Simulation summary

According to r2SCAN, AcPuPO2 (space group Cmcm) has a Pu spin moment magnitude (with SOC) of 3.31 μB.

At the r²SCAN+U+rVV10 level, MnCrI4 (space group C2/m) shows a Mn spin moment magnitude (with SOC) of 4.58 μB, a Cr spin moment magnitude (with SOC) of 3.73 μB and a total spin magnetic moment with spin-orbit coupling of 0.99 μB per formula unit.

At the r2SCAN level, Cr2Pt9Ga (space group P4/mmm) shows a Cr spin moment magnitude (with SOC) of 3.09 μB and a total spin magnetic moment with spin-orbit coupling of 6.08 μB per formula unit.

At the r2SCAN level, Fe2Pd8Sn (space group C2/m) shows a Fe spin moment magnitude (with SOC) of 3.50 μB and a total spin magnetic moment with spin-orbit coupling of 8.24 μB per formula unit.

According to r²SCAN+U, Sr4TaVO8 (space group Cmmm) has a V spin moment magnitude (with SOC) of 1.47 μB.

According to r²SCAN+rVV10, PaIBr2 (space group Imm2) has a Pa spin moment magnitude (with SOC) of 1.45 μB.

At the r²SCAN+rVV10 level, K2Bi2PaS6 (space group C2/m) shows a Pa spin moment magnitude (with SOC) of 0.81 μB and a total spin magnetic moment with spin-orbit coupling of 0.90 μB per formula unit.

At the r2SCAN level, MnIr7 (space group Fm-3m) shows a Mn spin moment magnitude (with SOC) of 3.61 μB.

At the r2SCAN level, NpMoO4(OH)2 (space group P-1) shows a Np spin moment magnitude (with SOC) of 2.33 μB and a total spin magnetic moment with spin-orbit coupling of 2.87 μB per formula unit.

At the r2SCAN level, Fe5Rh4Ir (space group P4/mmm) shows a Fe spin moment magnitude (with SOC) of 3.42 μB, a Rh spin moment magnitude (with SOC) of 1.11 μB, an Ir spin moment magnitude (with SOC) of 0.98 μB and a total spin magnetic moment with spin-orbit coupling of 21.94 μB per formula unit.

At the r²SCAN+U+rVV10 level, BiCrI6 (space group C2) shows a Cr spin moment magnitude (with SOC) of 3.21 μB and a total spin magnetic moment with spin-orbit coupling of 3.02 μB per formula unit.

At the r²SCAN+U+rVV10 level, TlMnIBr2 (space group P21/m) shows a Mn spin moment magnitude (with SOC) of 4.41 μB.

At the r2SCAN level, NaGdMgWO6 (space group P21) shows a Gd spin moment magnitude (with SOC) of 6.83 μB.

According to r2SCAN, U2Co6Al19 (space group C2/m) has a U spin moment magnitude (with SOC) of 2.20 μB.

At the r2SCAN level, Ta5VW4 (space group P4/mmm) shows a V spin moment magnitude (with SOC) of 1.51 μB.

According to r²SCAN+rVV10, MnTeS (space group P2/m) has a Mn spin moment magnitude (with SOC) of 3.36 μB, a Te spin moment magnitude (with SOC) of 0.20 μB and a total spin magnetic moment with spin-orbit coupling of 3.16 μB per formula unit.

At the r2SCAN level, AcCuPu2N4 (space group Cmcm) shows a Pu spin moment magnitude (with SOC) of 3.49 μB, a N spin moment magnitude (with SOC) of 0.14 μB and a total spin magnetic moment with spin-orbit coupling of 7.70 μB per formula unit.

At the r2SCAN level, Li2UPu3S6 (space group C2/m) shows a U spin moment magnitude (with SOC) of 2.36 μB and a Pu spin moment magnitude (with SOC) of 4.71 μB.

At the r2SCAN level, La2AgSn (space group Fm-3m) shows a La spin moment magnitude (with SOC) of 0.23 μB and a total spin magnetic moment with spin-orbit coupling of 0.96 μB per formula unit.

At the r2SCAN level, Li4Pa3ZrSe8 (space group R-3m) shows a Pa spin moment magnitude (with SOC) of 1.20 μB and a Zr spin moment magnitude (with SOC) of 0.69 μB.

At the r2SCAN level, CrRhIr6 (space group P4/mmm) shows a Cr spin moment magnitude (with SOC) of 2.32 μB.

At the r2SCAN level, Pa2Am4O11 (space group C2) shows an Am spin moment magnitude (with SOC) of 5.16 μB and a total spin magnetic moment with spin-orbit coupling of 23.32 μB per formula unit.

At the r²SCAN+U+rVV10 level, MnI3 (space group C2/m) shows a Mn spin moment magnitude (with SOC) of 4.40 μB and a total spin magnetic moment with spin-orbit coupling of 4.19 μB per formula unit.

At the r2SCAN level, TaCrB4 (space group P6/mmm) shows a Cr spin moment magnitude (with SOC) of 2.42 μB.

At the r2SCAN level, Na2BaOsO5 (space group Immm) shows an Os spin moment magnitude (with SOC) of 0.70 μB.

According to r²SCAN+U, Ca2LaUO6 (space group Pc) has a U spin moment magnitude (with SOC) of 0.82 μB and a total spin magnetic moment with spin-orbit coupling of 0.95 μB per formula unit.

At the r²SCAN+U level, Zn2NiPoO6 (space group C2/c) shows a Ni spin moment magnitude (with SOC) of 1.67 μB.

According to r2SCAN, FeIr2Al4 (space group R-3m) has a Fe spin moment magnitude (with SOC) of 2.56 μB and a total spin magnetic moment with spin-orbit coupling of 2.51 μB per formula unit.

According to r2SCAN, VFeRhPt (space group Pmmm) has a V spin moment magnitude (with SOC) of 1.65 μB, a Fe spin moment magnitude (with SOC) of 3.13 μB, a Rh spin moment magnitude (with SOC) of 0.41 μB, a Pt spin moment magnitude (with SOC) of 0.17 μB and a total spin magnetic moment with spin-orbit coupling of 1.71 μB per formula unit.

At the r2SCAN level, MnAuS2 (space group R-3m) shows a Mn spin moment magnitude (with SOC) of 3.84 μB and a total spin magnetic moment with spin-orbit coupling of 4.00 μB per formula unit.

According to r²SCAN+rVV10, Y3ScSb2 (space group Ibam) has a Sc spin moment magnitude (with SOC) of 0.24 μB and a total spin magnetic moment with spin-orbit coupling of 0.55 μB per formula unit.

According to r²SCAN+rVV10, RbAgPu2Cl8 (space group P2/m) has a Pu spin moment magnitude (with SOC) of 4.52 μB.